r2SCAN with semicore states predicts that an O atom (bonded to 2 In and 1 Ga at 1.82 to 2.20 Å) in amorphous indium-gallium oxide (3:1 In:Ga) (defect-free, melt-quenched sample 7) (remark: such values missed their lab check; a learned potential made the glass) has a NQCC C_Q for ¹⁷O of 3.66 MHz.

r2SCAN with semicore states predicts that an O atom (bonded to 3 Ga at 1.83 to 1.99 Å) in amorphous In-Ga-Zn oxide (In:Ga:Zn = 1:4:1) (defect-free, quenched sample 7) (remark: such values missed their lab check; a learned potential made the glass) has a NQCC C_Q for ¹⁷O of -4.81 MHz.

r2SCAN with semicore states predicts that an O atom (bonded to 1 In and 2 Ga at 1.85 to 2.17 Å) in amorphous In-Ga oxide (In:Ga = 1:5) (defect-free, quenched sample 5) (remark: such values missed their lab check; a learned potential made the glass) has a NQCC C_Q for ¹⁷O of 6.25 MHz.

LAK on r2SCAN geometries predicts that an O atom (bonded to 2 In and 1 Ga; 3.27 Å from the defect) at an O vacancy (charge +2; the missing O was bonded to 3 In; nearest metals In at 2.7 Å, In at 2.7 Å, Ga at 2.8 Å, In at 2.9 Å and In at 3.2 Å) in amorphous indium-gallium oxide (1:1 In:Ga) (remark: such values missed their lab check; a learned potential made the glass) has a NQCC C_Q for ¹⁷O of 5.03 MHz.